crystal & symmetry & functional & remark & result \\
\hline
cubic YLa$_3$O$_6$ & Ia$\bar{3}$ & HSE06 hybrid DFT & - & high-frequency relative permittivity 3.70; lowest zone-centre optical mode frequency 91 cm^-1; frequency of the highest optical mode at the Γ point (LO–TO splitting included) 560 cm^-1 \\
hexagonal LiBC (lithium borocarbide) & P6$_3$/mmc & HSE06+D3 & - & formation energy per atom -0.5 eV atom⁻¹ \\
tetragonal GaInCuAgTe$_4$ & I$\bar{4}$ & r2SCAN+rVV10 & - & ρ 5.99 g cm⁻³; energy relative to competing phases 5 meV/atom; cohesive energy per atom 3.17 eV atom⁻¹ \\
Y4Mg3Zn & P4/mmm & r2SCAN meta-GGA & - & ρ 3.88 g cm⁻³; energy relative to competing phases 5 meV/atom; cohesive energy per atom 3.06 eV atom⁻¹; density of states at the Fermi level 0.83 per eV per atom \\
SrMgF4 & P21 & r2SCAN meta-GGA & - & formation energy per atom -4.0 eV atom⁻¹ \\
cubic SnHf & P2$_1$3 & r2SCAN+rVV10 & - & net magnetization 0.0 Bohr magnetons per atom \\
(310)-oriented tetragonal OsTa$_4$ surface & I4/m & r2SCAN meta-GGA & - & specific surface energy 2.8 J/m2 \\
monoclinic NiSc$_4$Te & P2$_1$/m & r2SCAN meta-GGA & the magnetic order is undecided & net magnetization 0.0 Bohr magnetons per atom \\
orthorhombic MgBi$_2$O$_5$ & Pbca & r2SCAN+rVV10 & - & net magnetization 0.0 Bohr magnetons per atom \\
monoclinic GaCuOS & P2$_1$/c & r2SCAN meta-GGA & - & ρ 4.49 g cm⁻³; energy relative to competing phases 90 meV/atom; cohesive energy per atom 4.20 eV atom⁻¹ \\
orthorhombic Si$_2$Te & Pmmn & r2SCAN meta-GGA & - & elastic shear modulus 25 GPa; Young's modulus 59 GPa \\
monoclinic V$_2$CrLi$_3$O$_6$ & C2/m & r2SCAN+U & - & elastic shear modulus 83 GPa; Young's modulus 206 GPa \\